## SiC (space group P63mc), V on Si's site at the threading edge (a-type) dislocation, 4H polytype, Burgers vector 1/3⟨11-20⟩, line along [0001], glide plane (1-100), lowest core structure found, one defect per 10.1 Å of line
r2SCAN results
remark: an electronic state is unsure
shortest interatomic distance to V at the core in charge state -1: 1.86 Å
q_Löwdin(V) at the dislocation core, defect charge q = -1: 0.99 e
Hirshfeld magnetic moment of V at the dislocation core in charge state -1: 1.40 μ_B
distance from the dislocation core center to the most stable site, q = -1: 0.8 Å
ΔV/V (Voronoi) of its most favorable site in the clean core (q = -1): 36.3 %